DFT results

With r²SCAN molecular dynamics, we obtain for one impact of a neutral 8 eV He atom on clean (100)-oriented tungsten surface (incident along the normal, on a line that passes 0.19 Å from W 1.5 Å below the top and 0.21 Å from W 4.7 Å below the top, slab at 0 K) (remark: one trajectory, not a mean) a deepest penetration of the helium projectile beneath the uppermost slab atom (negative if it stays above that atom) of 0.22 Å, a minimum projectile–W distance along the trajectory of 1.34 Å and a maximum recoil energy Er,max of W slab atoms of 0.38 eV.